Crystal	Space group	Functional	Remark	E_mix (ref. SrCaW2O8 and SrCaMo2O8, both I-4) [meV atom⁻¹]
SrCaMoWO8	I-4	r²SCAN	doubtful: it includes the strain energy of another functional's geometry	-0.541